Simulation summary

formula	symmetry	method	result
VMn2Zn	P4/mmm, No. 123	DFT (r2SCAN)	shear modulus μ 79.3 GPa; modulus of elasticity 189 GPa; lateral contraction ratio ν 0.19; density 6.68 g/cc; incompressibility K 102 GPa; universal anisotropy factor AU 0.65
NiAu2Sb6	P-31m, No. 162	r2SCAN+rVV10	plasma frequency 4.65 eV; rms Fermi velocity ⟨v_F²⟩^(1/2) 7.31 ×10⁵ m/s; product of resistivity and mean free path 17.6 ×10⁻¹⁶ Ω m²; minimum plasma energy ħω_p 4.34 eV; highest plasma frequency ωp in any direction 4.79 eV; resistivity × MFP along the best axis 16.5 ×10⁻¹⁶ Ω m²